Computed values

formula; space group; system; theory; remark; result; measured
InB4P5; Cm; V_{P} (q = 0) defect (next to 3 B), supercell size: 30 atoms, reference: pure elements; DFT (PBEsol); -; formation enthalpy 1.60 eV; -
mu-phase Ta7Ni6 (10-11); -; 4.2 Å thick layer; DFT (r2SCAN); -; vacuum work function 4.32 eV; -
SrSn2Te3; C2/m; (010) surface, 6.8 Å film; DFT (r2SCAN); -; E_surf 0.58 J/m2; -
LaPd4Sn2 (001); P42/mnm; 10.6 Å thick layer; rev-vdW-DF2; -; calculated band gap Eg 0.00 eV; -
V4Cr5 (110); I4/mmm; 12.2 Å thick layer; DFT (r2SCAN); -; E_surf 3.07 J/m2; -
CrCo3 (0001); P63/mmc; 5.9 Å thick layer; DFT (PBEsol); doubtful; "mean nearest-neighbour (NN) spacing 2.384 Å; film thickness (nucleus to nucleus) 3.856 Å; minimum atomic pair distance r_min 2.383 Å"; -
rutile VO2; P42/mnm; Se_{O} defect, with 25% selenium; LAK; -; "density of states within about 0.4 eV of the Fermi energy 0.413 states/eV per atom; spin polarisation of the electronic states near the Fermi level 77.91 %; net spin magnetisation per cell 2.086 μB; highest spin moment of any atom 1.308 μB"; -
AsP5; -; free-standing 2D crystal; DFT (r2SCAN); -; "lattice parameter a 3.336 Å; lattice parameter b 14.37 Å; thickness between the outermost atoms 2.979 Å"; -
La2Au3Zn4Ga; P-4m2; Au_{La} (q = 0) defect, 30-atom host supercell; DFT (PBEsol); -; density of states within about 0.4 eV of the Fermi energy 0.526 states/eV per atom; -
RuI3; P63/mcm; -; r2SCAN+rVV10; -; "lattice parameter a 6.973 Å; unit-cell edge length c 6.145 Å"; a = 6.982, c = 6.231 Å (hexagonal)
La2AsSe; P4/mmm; (110) surface, 15.2 Å film; DFT (PBEsol); -; E_surf 0.62 J/m2; -
SnS; Amm2; N_{S} defect (4-fold site), site fraction 1/12; r2SCAN+rVV10; -; density of states within about 0.4 eV of the Fermi energy 0.171 states/eV per atom; -